Computed values

gaseous HfF4(CO), name: carbonyltetrafluorohafnium; binary-encounter-Bethe (BEB) theory on G0W0 levels//ωB97X-D3(BJ) (remark: not checked against measurements); Maxwellian EII rate coefficient at kT_e = 2 eV: 2.9e-17 m³/s; Maxwellian EII rate coefficient at kT_e = 3 eV: 5.1e-16 m³/s; Maxwellian EII rate coefficient at kT_e = 5 eV: 5.9e-15 m³/s; Maxwellian EII rate coefficient at kT_e = 10 eV: 4.7e-14 m³/s
gaseous SiHCl2Br, name: bromodichlorosilane; binary-encounter-Bethe (BEB) theory on G0W0 levels//ωB97X-D3(BJ) (remark: not checked against measurements); Maxwellian EII rate coefficient at kT_e = 2 eV: 2.4e-16 m³/s; Maxwellian EII rate coefficient at kT_e = 3 eV: 2.5e-15 m³/s; Maxwellian EII rate coefficient at kT_e = 5 eV: 1.8e-14 m³/s; Maxwellian EII rate coefficient at kT_e = 10 eV: 9.9e-14 m³/s
gaseous TaI, name: tantalum monoiodide; binary-encounter-Bethe (BEB) theory on G0W0 levels//ωB97X-D3(BJ) (remark: not checked against measurements; a ground state's spin is unsure); Maxwellian EII rate coefficient at kT_e = 2 eV: 1.8e-15 m³/s; Maxwellian EII rate coefficient at kT_e = 3 eV: 9.3e-15 m³/s; Maxwellian EII rate coefficient at kT_e = 5 eV: 4e-14 m³/s; Maxwellian EII rate coefficient at kT_e = 10 eV: 1.4e-13 m³/s
gaseous MoO2(OMe), name: methoxodioxomolybdenum; binary-encounter-Bethe (BEB) theory on G0W0 levels//ωB97X-D3(BJ) (remark: not checked against measurements); Maxwellian EII rate coefficient at kT_e = 2 eV: 2.3e-16 m³/s; Maxwellian EII rate coefficient at kT_e = 3 eV: 2e-15 m³/s; Maxwellian EII rate coefficient at kT_e = 5 eV: 1.4e-14 m³/s; Maxwellian EII rate coefficient at kT_e = 10 eV: 7.7e-14 m³/s
gaseous BCl2(OtBu), name: (tert-butoxy)dichloroborane; binary-encounter-Bethe (BEB) theory on G0W0 levels//ωB97X-D3(BJ) (remark: not checked against measurements); Maxwellian EII rate coefficient at kT_e = 2 eV: 2.7e-16 m³/s; Maxwellian EII rate coefficient at kT_e = 3 eV: 2.9e-15 m³/s; Maxwellian EII rate coefficient at kT_e = 5 eV: 2.3e-14 m³/s; Maxwellian EII rate coefficient at kT_e = 10 eV: 1.3e-13 m³/s
gaseous GaMe2(PH3), name: dimethyl(phosphine)gallium; binary-encounter-Bethe (BEB) theory on G0W0 levels//ωB97X-D3(BJ) (remark: not checked against measurements); Maxwellian EII rate coefficient at kT_e = 2 eV: 1.4e-15 m³/s; Maxwellian EII rate coefficient at kT_e = 3 eV: 6.7e-15 m³/s; Maxwellian EII rate coefficient at kT_e = 5 eV: 3.1e-14 m³/s; Maxwellian EII rate coefficient at kT_e = 10 eV: 1.3e-13 m³/s
gaseous SnH2Br2, name: dibromodihydridotin; binary-encounter-Bethe (BEB) theory on G0W0 levels//ωB97X-D3(BJ) (remark: not checked against measurements); Maxwellian EII rate coefficient at kT_e = 2 eV: 4e-16 m³/s; Maxwellian EII rate coefficient at kT_e = 3 eV: 3.5e-15 m³/s; Maxwellian EII rate coefficient at kT_e = 5 eV: 2.3e-14 m³/s; Maxwellian EII rate coefficient at kT_e = 10 eV: 1.1e-13 m³/s
gaseous FeI(CO)2, name: dicarbonyliodoiron; binary-encounter-Bethe (BEB) theory on G0W0 levels//ωB97X-D3(BJ) (remark: not checked against measurements); Maxwellian EII rate coefficient at kT_e = 2 eV: 8.9e-16 m³/s; Maxwellian EII rate coefficient at kT_e = 3 eV: 5.4e-15 m³/s; Maxwellian EII rate coefficient at kT_e = 5 eV: 2.7e-14 m³/s; Maxwellian EII rate coefficient at kT_e = 10 eV: 1.2e-13 m³/s
gaseous PbOF2, name: difluorooxolead; binary-encounter-Bethe (BEB) theory on Hartree-Fock orbitals with an ωB97M-V threshold (remark: not checked against measurements; too low, as an outer core shell is left out); Maxwellian EII rate coefficient at kT_e = 2 eV: 8.3e-17 m³/s; Maxwellian EII rate coefficient at kT_e = 3 eV: 8e-16 m³/s; Maxwellian EII rate coefficient at kT_e = 5 eV: 6.1e-15 m³/s; Maxwellian EII rate coefficient at kT_e = 10 eV: 3.7e-14 m³/s
gaseous BrF5, name: bromine pentafluoride; binary-encounter-Bethe (BEB) theory on G0W0 levels//ωB97X-D3(BJ) (remark: not checked against measurements); Maxwellian EII rate coefficient at kT_e = 2 eV: 2e-17 m³/s; Maxwellian EII rate coefficient at kT_e = 3 eV: 3.6e-16 m³/s; Maxwellian EII rate coefficient at kT_e = 5 eV: 4.4e-15 m³/s; Maxwellian EII rate coefficient at kT_e = 10 eV: 3.6e-14 m³/s
gaseous InH3(py), name: trihydrido(pyridine)indium; binary-encounter-Bethe (BEB) theory on G0W0 levels//ωB97X-D3(BJ) (remark: not checked against measurements); Maxwellian EII rate coefficient at kT_e = 2 eV: 6.2e-16 m³/s; Maxwellian EII rate coefficient at kT_e = 3 eV: 4.6e-15 m³/s; Maxwellian EII rate coefficient at kT_e = 5 eV: 2.7e-14 m³/s; Maxwellian EII rate coefficient at kT_e = 10 eV: 1.3e-13 m³/s
gaseous AsMe2(OiPr), name: isopropoxydimethylarsine; binary-encounter-Bethe (BEB) theory on Hartree-Fock orbitals with an ωB97M-V threshold (remark: not checked against measurements); Maxwellian EII rate coefficient at kT_e = 2 eV: 4.7e-16 m³/s; Maxwellian EII rate coefficient at kT_e = 3 eV: 3.6e-15 m³/s; Maxwellian EII rate coefficient at kT_e = 5 eV: 2.3e-14 m³/s; Maxwellian EII rate coefficient at kT_e = 10 eV: 1.2e-13 m³/s
gaseous FeCl2, name: iron dichloride; binary-encounter-Bethe (BEB) theory on G0W0 levels//ωB97X-D3(BJ) (remark: not checked against measurements); Maxwellian EII rate coefficient at kT_e = 2 eV: 1.8e-16 m³/s; Maxwellian EII rate coefficient at kT_e = 3 eV: 1.8e-15 m³/s; Maxwellian EII rate coefficient at kT_e = 5 eV: 1.3e-14 m³/s; Maxwellian EII rate coefficient at kT_e = 10 eV: 7.1e-14 m³/s
gaseous BH3(OMe2), name: (dimethyl ether)trihydridoboron; binary-encounter-Bethe (BEB) theory on G0W0 levels//ωB97X-D3(BJ) (remark: not checked against measurements); Maxwellian EII rate coefficient at kT_e = 2 eV: 1.9e-16 m³/s; Maxwellian EII rate coefficient at kT_e = 3 eV: 1.8e-15 m³/s; Maxwellian EII rate coefficient at kT_e = 5 eV: 1.3e-14 m³/s; Maxwellian EII rate coefficient at kT_e = 10 eV: 7.2e-14 m³/s
gaseous NF2Br, name: bromodifluoroamine; binary-encounter-Bethe (BEB) theory on G0W0 levels//ωB97X-D3(BJ) (remark: not checked against measurements); Maxwellian EII rate coefficient at kT_e = 2 eV: 9.3e-17 m³/s; Maxwellian EII rate coefficient at kT_e = 3 eV: 9.5e-16 m³/s; Maxwellian EII rate coefficient at kT_e = 5 eV: 7.4e-15 m³/s; Maxwellian EII rate coefficient at kT_e = 10 eV: 4.4e-14 m³/s
gaseous Ru(Me-amd), name: (N,N'-dimethylacetamidinato)ruthenium; binary-encounter-Bethe (BEB) theory on Hartree-Fock orbitals with an ωB97M-V threshold (remark: not checked against measurements; its ionization threshold is unsure; a ground state's spin is unsure); Maxwellian EII rate coefficient at kT_e = 2 eV: 1.5e-15 m³/s; Maxwellian EII rate coefficient at kT_e = 3 eV: 7.8e-15 m³/s